First-principles data

compound	symmetry	system	method	remark	result
zinc blende Ge0.5Si0.5	F-43m	point defect Nb_{Ge}, ordered approximant, q = -1 defect with 2 unpaired e⁻	PBEsol	from a small supercell, whose images affect the defect strongly	Nb self-force constant (same in all directions) 13.5 eV/Å²
4H-carborundum	-	point defect Nb_{Si}, polytype 4H, cubic (k) Si lattice site, charge state q = +1	r2SCAN	-	on-site force constant of Nb along the softest direction 25.8 eV/Å²; Nb self-force constant in the principal direction of intermediate stiffness 31.5 eV/Å²; on-site force constant of Nb along the stiffest direction 31.5 eV/Å²